[PBEsol+DMFT] Fe3NiSi4 [R3]: largest paramagnetic-state d-shell local moment at long times = 0.406 Bohr magnetons, max. d-shell μ_inst = 1.644 Bohr magnetons
[r²SCAN+SOC] MoWS3Se, neutral S on the W site in a sheet, 36-site supercell (remark: doubtful): ionisation energy = 5.6 eV
[r²SCAN] Mn2Fe3 [C2/m] (remark: doubtful: the cells may be in different spin or electronic states, so their differences needn't come from the stated change): DOS near EF (about ±0.4 eV) = 1.155 states/eV per atom, spin polarization near EF = -9.94 %
[HISS] monoclinic SnHgAg2S3Te [#8]: calculated band gap = 1.1 eV
[HSE] trigonal Ga2Pd2YBa [#164], (11-20) surface, d_slab = 6.8 Å: calculated band gap = 0.0 eV
[r²SCAN] orthorhombic La5Ge2Te [#69], neutral Ge on the Te site, 32-site supercell: DOS near EF (about ±0.4 eV) = 1.039 states/eV per atom
[r²SCAN] rhombohedral InLaSe2 [#166]: lattice constant a = 4.387 Å, c lattice constant = 22.98 Å, density ρ = 5.356 g/cm3, mean NN distance = 3.103 Å, average bond length from La to its 6 closest atoms = 3.024 Å
[HSE06+D3] Sn3S4Se2 [R3], sheet, 2 layers: energy of cleavage = 0.2 J m⁻²
[HSE06+D3] HfZrSnS6 [R3], sheet, 1 layer: calculated band gap = 1.6 eV
[HSE] TiO2-II [#60], Ti-site As, 1 of 8 replaced: ΔE_sub = 7.4 eV
[HSE] triclinic RhAsP [#1], neutral Rh on the P site (site 2 of 2), 36-atom supercell, elemental reference states (remark: doubtful: it includes the strain energy of another functional's geometry): energy of formation = 2.3 eV
[HSE] orthorhombic Ni3CoFe2 [#65]: DOS near EF (about ±0.2 eV) = 0.253 states/eV per atom, spin polarization near EF = -23.95 %, maximum local spin moment = 3.324 Bohr magnetons
[r²SCAN] orthorhombic AlGa3Sb4 [#38]: lattice constant a = 4.349 Å, unit-cell parameter b = 8.693 Å, c lattice constant = 12.28 Å
[r²SCAN] tetragonal CoMn4Ti5 [#123], (110) surface, d_slab = 8.3 Å (remark: doubtful): net magnetic moment μ = 0.7 Bohr magnetons per atom
[TASK] L12 Ni3Si: DOS near EF (about ±0.4 eV) = 0.619 states/eV per atom
[r²SCAN] trigonal PbCs2Cl6 [#164] (remark: doubtful): reciprocal of the direction-averaged inverse hole effective mass = 2.478 m₀